Calculated properties

1. CuZnSe2 [R3m], P substituting for Se (next to 3 Cu and 1 Zn), 7.14% P: optB88-vdW electronic DOS in a window of about ±0.4 eV centered on the Fermi energy 0.522 states/eV per atom